ωB97M-V/SMD//B3LYP-D4 predicts that Si–Ge bond cleavage in SiH(GeH3)2-GeH3 (SiGe cluster model) by OH⁻ and N(CH3)4⁺ in aqueous solution (associative mechanism, 3 additional explicit waters, preformed etchant complex at 1 mol/L) (remark: this method missed its lab check; the change with temperature is unreliable; ωB97M-V's barriers for Ge and SiGe are far above those from measured etch rates) has a Gibbs energy barrier at 80 °C (largest rise from the reactants or any minimum reached first) of 58.4 kJ/mol and a log10 of the Eyring rate per bond in s⁻¹ (80 °C, 1 mol/L of preassociated etchant) of 4.2.
DFT (r2SCAN) predicts that a perfect crystal of C11b MoSi2 (uniaxial tension normal to (101) at 0 K, lateral lattice fixed, no shear, minimal cell (slip suppressed)) (remark: not checked against measurements) has an ideal tensile strength (the highest normal stress) of 43.7 GPa.
LAK on r²SCAN geometries predicts that a Ga atom (bonded to 4 O at 1.82 to 1.88 Å) (the higher in coupling of 2 such) in non-crystalline In–Ga–Zn oxide with [In]:[Ga]:[Zn] = 1:4:1 (quenched structure 8, no defects) (remark: such values missed their lab check; a learned potential made the glass) has a quadrupole coupling C_Q of ⁷¹Ga of 12.8 MHz.
DFT (r2SCAN) predicts that an O atom (bonded to 4 In; 2.46 Å from the defect) at interstitial H (charge +1; as a hydroxyl; nearest metals In at 2.6 Å, Zn at 2.6 Å, In at 2.7 Å, In at 2.7 Å and In at 3.0 Å) in amorphous In-Zn oxide (In:Zn = 2:1) (remark: not checked against measurements; a learned potential made the glass; includes a lasting rearrangement of the glass; without the cell's charged background, about 0.2 eV higher per unit of positive charge; with the core hole its sign may differ) has an initial-state O 1s binding-energy shift (relative to its element's mean in the defect-free film) of 0.05 eV and an initial-state O 1s binding-energy shift (relative to the same atom without the defect) of -0.04 eV.
PBEsol at r²SCAN's lattice gives Li on Al's site next to Si on Al's site in wurtzite AlN (space group P63mc) (charge 0, C1 symmetry) a bond length Si-N (the shortest at the defect) of 1.717 Å and a mean distance from Li to 3 N neighbours (for the defect's Li) of 1.985 Å.
DFT (r2SCAN) gives the Cl-O pair (Cl on Ni's site and O off-centre on a vacant Ni site) in NiAl (space group Pm-3m) (CsCl type structure, 108-site supercell, 5.19 Å apart, on lattice sites 4.05 Å apart, sharing no host neighbours, O beside 4 Al and 1 Ni) a change in the relaxation volume on pairing of 0.0 Å³, a largest displacement of a host atom of 0.29 Å, a Bader charge of Cl of -1.19 e, a shortest Cl-Al distance of 2.41 Å, a displacement of Cl off the lattice site of 0.26 Å and a Bader charge of O of -1.71 e.
HSE06 on r²SCAN geometries predicts that InAlP2 (P-4m2) with Cd on 6.25% of the Al sites (6.8×10²⁰ cm⁻³) (ordered alloy, periodic array of neutral dopants, at the undoped r2SCAN lattice, no spin-orbit coupling) (remark: this method missed its lab check) has a computed change in the band gap (undoped host with as many holes in jellium) of -0.005 eV, an optical effective mass (undoped host with as many holes in jellium) of 0.621 m_e and a unscreened plasma energy (undoped host with as many holes in jellium) of 1.23 eV.
PBEsol on rescaled r²SCAN geometries predicts that the W_Al + O_i defect complex in CuAl2 (copper dialuminide) (space group No. 140) (θ phase, supercell of 96 sites, pair separation 3.90 Å, no common host neighbour, O coordinated by 4 Al) (remark: not checked against measurements; the interaction reaches far, so further shells and periodic images may matter) has a binding energy (positive if they attract) of -0.081 eV.
HISS + one-dimensional multiphonon theory with HSE06 coupling gives Sn_Zr in monoclinic zirconium(IV) oxide (total magnetic moment 1 μB for q = +1 and 0 μB for q = 0) (remark: the host also self-traps holes; from an extrapolated curve; near or past the s-wave limit, so it only shows fast capture; such values missed their lab check badly, and real capture can be far faster) a direct multiphonon capture cross-section at 300 K (hole capture at charge 0) of 1.7e-14 cm².
DFT (PBEsol) gives the band of the bend of NH bonded to three Ti (9 modes per cell) at the reacting site after the step N-H* + MoO2Cl2 → N-MoO2Cl* + HCl on TiN(111), with a full layer of NH in the places of the next N (0.9 nm² cell) (remark: not checked against measurements; an idealized termination; the product may have lower forms) an infrared intensity (per cell, field normal to the surface) of 8.9 km/mol.
HSE06-D3(BJ)//r²SCAN+rVV10 predicts that the reaction O-Ta(NtBu)(NEtMe)2* + H2O → O-Ta(NtBu)(NEtMe)(OH)* + HNEtMe (co-reactant's ligand exchange; following O-H* + Ta(NtBu)(NEtMe)3 → O-Ta(NtBu)(NEtMe)2* + HNEtMe; the grafted Ta is bonded to one O of the surface) on hydroxylated α-cristobalite SiO2(101) (single silanols, 4.9 OH/nm²) (1.63 nm² supercell) (remark: the reference surface relaxed to a lower form) has a computed gap of the thin slab with its surface states (before the step) of 5.08 eV, a highest occupied level of the slab (before the step, relative to vacuum) of -5.91 eV, a lowest unoccupied level of the slab (before the step, relative to vacuum) of -0.83 eV, a computed gap of the thin slab with its surface states (at the transition state) of 5.04 eV, a computed gap of the thin slab with its surface states (after the step, with any gaseous product gone) of 4.64 eV and a highest occupied level of the slab (after the step, with any gaseous product gone, relative to vacuum) of -5.99 eV.
DD-PBE0 on HSE06 geometries gives Ge on Al's site next to La on Al's site in α-Al2O3 (space group R-3c) (charge 0, spin 1/2, about C1 symmetry, nucleus: La with 9 O at 2.14 to 2.88 Å, part of the defect, 3.31 Å from the atom with the most spin) (remark: this charge is never the stable one; the isotropic part lacks core polarization) an isotropic ¹³⁹La hyperfine coupling a of -2.53 MHz and an axial ¹³⁹La hyperfine coupling b (A∥ = a + 2b) of 0.33 MHz.